Compound, Symmetry, System, Theory, Remark, Result
VZn₃, "P6₃/mmc, no. 194", -, HSE06, -, N(E) within ~0.2 eV of E_F 0.237 states/eV per atom; DOS spin polarization near E_F -23.18 %; largest local magnetic moment (spin contribution) 1.616 μ_B
ZrW₂S₂Se₄, "P3̄m1, no. 164", -, LDA, -, N(E) within ~0.2 eV of E_F 0.324 states/eV per atom
Hf2SSe2Te, P3m1, -, r²SCAN+rVV10, -, N(E) within ~0.2 eV of E_F 0.178 states/eV per atom
Mo₂Ru, "P3̄m1, no. 164", -, r²SCAN-L, -, N(E) within ~0.2 eV of E_F 1.286 states/eV per atom
Rh₄AgLi, "Pmmm, no. 47", -, r2SCAN, -, N(E) within ~0.2 eV of E_F 1.108 states/eV per atom
TiTaNb₂Ge₂, "P4mm, no. 99", -, r2SCAN, -, N(E) within ~0.2 eV of E_F 0.476 states/eV per atom
anti-CdI2-type Ti₂O, -, -2% axial strain in the [11̄00] direction, r2SCAN, -, N(E) within ~0.2 eV of E_F 0.332 states/eV per atom; mean Fermi speed 4.144 10⁵ m/s; total energy per atom referenced to zero strain 4.582 meV per atom; σ_uniaxial (tensile > 0) -5.941 GPa
SrCu₄In, "F4̄3m, no. 216", fixed CaCu₄In cell, WC, -, N(E) within ~0.2 eV of E_F 0.440 states/eV per atom
Ru₃Pt, "Pm3̄m, no. 221", fixed Fe₃Pt cell, WC, -, N(E) within ~0.2 eV of E_F 0.921 states/eV per atom; mean Fermi speed 6.555 10⁵ m/s
SrLaAg₂Sn₂, "P3̄m1, no. 164", -, LDA, -, N(E) within ~0.2 eV of E_F 0.586 states/eV per atom
LaScSi, "P4/nmm, no. 129", -, LAK, -, N(E) within ~0.2 eV of E_F 1.122 states/eV per atom
CoNi₇, "Fm3̄m, no. 225", -, WC, doubtful, N(E) within ~0.2 eV of E_F 1.551 states/eV per atom
In₃AuP₄, "I4̄2m, no. 121", -, r2SCAN, -, N(E) within ~0.2 eV of E_F 0.517 states/eV per atom
CdAu₂Sn, "Fm3̄m, no. 225", -, r²SCAN+rVV10, -, N(E) within ~0.2 eV of E_F 0.355 states/eV per atom; mean Fermi speed 11.71 10⁵ m/s
HfTiAl₆, "P4/mmm, no. 123", -, PBEsol+SOC, -, N(E) within ~0.2 eV of E_F 0.555 states/eV per atom
Ti₃Mn₂Fe, "P4/mmm, no. 123", -1.5% biaxial strain parallel to (001), r2SCAN, doubtful, N(E) within ~0.2 eV of E_F 0.624 states/eV per atom; DOS spin polarization near E_F -67.65 %; largest local magnetic moment (spin contribution) 1.733 μ_B; total energy per atom referenced to zero strain 4.125 meV per atom; mean in-plane normal stress in the tension-positive convention -2.310 GPa